Calculated properties

| formula | symmetry | case | theory | remark | result | lab value |
|---|---|---|---|---|---|---|
| ordered Na0.5Rb0.5BiS2 | C2, No. 5 | - | GGA-PBEsol | without LO-TO splitting | highest Γ-point phonon frequency 263 cm^-1 | - |
| Zr2RuSi2 | Immm | -1% uniaxial strain along [001] | r²SCAN | - | lowest zone-center optical phonon frequency (negative if imaginary) 153.0 cm^-1 | - |
| AlAsO4 | Cmcm | - | evGW@r²SCAN | - | calculated energy gap 6.99 eV | - |
| CuKO | I4/mmm, No. 139 | (001) biaxial strain, ε = -3% | GGA-PBEsol | without LO-TO splitting | highest Γ-point phonon frequency 634 cm^-1 | - |
| GaSeBr | P21/m | - | HSE06+D3 | without LO-TO splitting | highest Γ-point phonon frequency 333 cm^-1 | - |
| PtSSe | P-3m1, No. 164 | - | rVV10 | - | lowest zone-center optical phonon frequency (negative if imaginary) 33.20 cm^-1 | - |
| Pb5C4Ge | I-4 | - | GGA-PBEsol | - | bulk elastic modulus 78 GPa | - |
| Pb2Cd2SSe3 | Pm | +3.6% shear strain between [001] and [010] | HSE | - | calculated energy gap 0.96 eV | - |
| VSe | P63/mmc | - | TPSS | not the ground state | magnetic moment per atom 1.37 μB/atom | - |
| cubic SrF2 | - | - | GGA-PBEsol | doubtful: two programs disagree under PBEsol | κl,avg (300 K) 8.710 W m-1 K-1; mean phonon thermal conductivity κph at 300 K, excluding phonon-isotope scattering 8.722 W m-1 K-1 | thermal conductivity 8.3 W/(m K) (cubic, single crystal, 300 K) |
| CoFeCrSi | F-43m, No. 216 | - | PET-OMat-S (machine-learned potential) | - | atomic volume 11.0 Å3/atom | - |
| ordered CuAlS0.5Se1.5 | C2, No. 5 | - | HSE | without LO-TO splitting | highest Γ-point phonon frequency 414 cm^-1 | - |
| ordered HgS0.25Se0.75 | R3m, No. 160 | - | r²SCAN | without LO-TO splitting | highest Γ-point phonon frequency 245 cm^-1 | - |
| ordered Mg0.5Zn0.5O | Pmc21, No. 26 | - | GGA-PBEsol | - | static relative permittivity 7.6 | - |
| In2Mg6Sr | P4/mmm, No. 123 | - | GGA-PBEsol | - | atomic volume 25.4 Å3/atom | - |
| RuCuCaGe2 | I-4m2, No. 119 | - | HSE | - | calculated energy gap 0.00 eV | - |
| Cd4STe3 | C2/m | - | HSE | - | calculated energy gap 0.00 eV | - |
| ordered Sr0.5Ca0.5Te | P4/mmm, No. 123 | - | r²SCAN | - | calculated direct band gap 2.058 eV | - |
| Ga4GeO4 | I-4, No. 82 | - | r²SCAN | without LO-TO splitting | highest Γ-point phonon frequency 553 cm^-1 | - |
| AuInTe2 | P1 | -0.8% biaxial strain in the (001) plane | HSE | - | calculated direct band gap 1.776 eV; energy difference ΔE with respect to the unstrained lattice 0.678 meV/atom; mean in-plane stress σ∥ (positive = tensile) -0.424 GPa | - |
| Ti5NbC3 | P31m | - | HSEsol | - | atomic volume 12.9 Å3/atom | - |
| LiKSeO4 | F-43m, No. 216 | - | GGA-PBEsol | - | lowest zone-center optical phonon frequency (negative if imaginary) -126.8 cm^-1; average ε∞ 2.234; long-wavelength refractive index n∞ averaged over polarisation directions 1.495; optical birefringence (extraordinary minus ordinary) 0.000 | - |
| PtSeTe | P-3m1, No. 164 | -1.5% [1-100] uniaxial strain | HSE06+D3(BJ) | - | lowest zone-center optical phonon frequency (negative if imaginary) 50.79 cm^-1 | - |
| GaAu2Sb | R3m, No. 160 | - | GGA-PBEsol | without LO-TO splitting | highest Γ-point phonon frequency 148 cm^-1 | - |
| brannerite-type V2MnO6 | C2/m, No. 12 | - | PBEsol+U | - | largest local spin magnetic moment μ_spin 4.494 Bohr magnetons | - |
| ThCaRb2Te4 | P2/m, No. 10 | - | r²SCAN | - | lowest zone-center optical phonon frequency (negative if imaginary) 44.86 cm^-1; average ε∞ 5.240; long-wavelength refractive index n∞ averaged over polarisation directions 2.289 | - |
| InCd2AgS4 | I-42m, No. 121 | - | WC | - | atomic volume 24.6 Å3/atom | - |
| In5NP3As | Imm2 | -1% uniaxial strain along [100] | GFN1-xTB (tight binding) | without LO-TO splitting | highest Γ-point phonon frequency 389 cm^-1 | - |
| CsCl-type AlTi | - | - | r²SCAN | without LO-TO splitting | highest Γ-point phonon frequency 330 cm^-1 | - |
| TaNb6Au | Pm-3 | - | r²SCAN | doubtful | electron-phonon coupling strength λ 1.588; electron mean free path (EMFP) at 300 K 0.977 nm | - |
| IrRh2Zn | I-4m2 | - | r²SCAN | - | average DOS within approximately ±0.2 eV of the Fermi level 0.656 states/eV per atom; ⟨vF⟩ 3.763 10⁵ m/s; ħω_p (directional average) 4.709 eV; ab-plane unscreened plasma frequency 5.231 eV; Drude plasma frequency for light polarized along c 3.436 eV; ρ × λ (directional average) 10.50 10⁻¹⁶ Ω m² | - |
| SNF | P-421c, No. 114 | under 4 GPa pressure | PET-MAD-S 1.6+D3(BJ) (machine-learned potential) | - | lowest zone-center optical phonon frequency (negative if imaginary) 73.17 cm^-1 | - |